Computed values

SevenNet-l3i5 (machine-learned potential) predicts that rhombohedral C₅MoSi₃Ta (No. 160) has a bulk modulus of 201 GPa.